Calculated properties

We ran Boltzmann equation in PET-MAD, on a structure that the potential relaxed and DFT didn't on Cs2Ag2ZrTe4 [P42/mcm] (temperature: 300) and found that its mean lattice thermal conductivity κL at 300 K (BTE, machine learning potential) is 0.61 W/mK, its κph at 300 K along the most thermally conductive direction, from the BTE using a machine learning potential (MLP) is 0.69 W/mK, its lowest principal lattice thermal conductivity (LTC) at 300 K from a phonon BTE calculation with a machine learning potential (MLP) is 0.45 W/mK, its ratio of largest to smallest principal lattice thermal conductivity at 300 K from the phonon Boltzmann equation with a machine-learnt potential is 1.54, its directionally averaged lattice thermal conductivity κL of the isotopically pure crystal at 300 K from the phonon BTE with an ML potential is 0.63 W/mK and its mean relative phonon linewidth at 300 K (BTE, machine-learning potential) is 3.61 %.

When MgSiSb₂ [I4̄2d] (temperature: 300) is calculated with Boltzmann equation in PET-MAD, on a structure that the potential relaxed and DFT didn't, the mean lattice thermal conductivity κL at 300 K (BTE, machine learning potential) is 10.47 W/mK, the κph at 300 K along the most thermally conductive direction, from the BTE using a machine learning potential (MLP) is 11.24 W/mK, the lowest principal lattice thermal conductivity (LTC) at 300 K from a phonon BTE calculation with a machine learning potential (MLP) is 10.08 W/mK, the ratio of largest to smallest principal lattice thermal conductivity at 300 K from the phonon Boltzmann equation with a machine-learnt potential is 1.11, the directionally averaged lattice thermal conductivity κL of the isotopically pure crystal at 300 K from the phonon BTE with an ML potential is 10.65 W/mK and the mean relative phonon linewidth at 300 K (BTE, machine-learning potential) is 0.50 %.

When SnCs₂Te₃ [P1̄] (temperature: 300) is calculated with Boltzmann equation in PET-MAD, on a structure that the potential relaxed and DFT didn't, the mean lattice thermal conductivity κL at 300 K (BTE, machine learning potential) is 0.27 W/mK, the κph at 300 K along the most thermally conductive direction, from the BTE using a machine learning potential (MLP) is 0.34 W/mK, the lowest principal lattice thermal conductivity (LTC) at 300 K from a phonon BTE calculation with a machine learning potential (MLP) is 0.15 W/mK, the ratio of largest to smallest principal lattice thermal conductivity at 300 K from the phonon Boltzmann equation with a machine-learnt potential is 2.24, the directionally averaged lattice thermal conductivity κL of the isotopically pure crystal at 300 K from the phonon BTE with an ML potential is 0.27 W/mK and the mean relative phonon linewidth at 300 K (BTE, machine-learning potential) is 7.19 %.

We ran Boltzmann equation in PET-MAD, on a structure that the potential relaxed and DFT didn't on YAlO₃ (yttrium orthoaluminate) [P6₃cm] (temperature: 300) and found that its mean lattice thermal conductivity κL at 300 K (BTE, machine learning potential) is 8.96 W/mK, its κph at 300 K along the most thermally conductive direction, from the BTE using a machine learning potential (MLP) is 11.32 W/mK, its lowest principal lattice thermal conductivity (LTC) at 300 K from a phonon BTE calculation with a machine learning potential (MLP) is 7.77 W/mK, its ratio of largest to smallest principal lattice thermal conductivity at 300 K from the phonon Boltzmann equation with a machine-learnt potential is 1.46, its directionally averaged lattice thermal conductivity κL of the isotopically pure crystal at 300 K from the phonon BTE with an ML potential is 9.14 W/mK and its mean relative phonon linewidth at 300 K (BTE, machine-learning potential) is 2.40 %. Experiment gives YAlO3 (orthorhombic, Pnma) a thermal conductivity of 11 W/(m K).